{"compound": "InHf2NbO8", "space_group": "P1, triclinic", "method": "r2SCANh", "energy above competing phases [meV/atom]": 36}
{"compound": "CaMg2N2", "space_group": "P-3m1, trigonal", "method": "PBE", "density [g/cm³]": 2.89, "energy above competing phases [meV/atom]": -34, "cohesive energy [eV/atom]": 3.88}